DFT results

compound	space group	case	method	result
triclinic Ba$_7$MgW$_8$O$_{32}$	P1	spin polarization neglected	B3LYP	theoretical smallest valence-to-conduction band separation at the same k-point 6.34 eV; crystallographic density D$_x$ 6.00 g cm⁻³
rhombohedral Ta$_2$W$_2$O$_{11}$	R$\bar{3}$m	Cl dopant on an O site	the study of a defect (r2SCAN+rVV10, against HSE06's band edges, with one trapped carrier's self-interaction removed)	formation energy of the defect with the Fermi level at mid-gap, under growth conditions that favour it -0.61 eV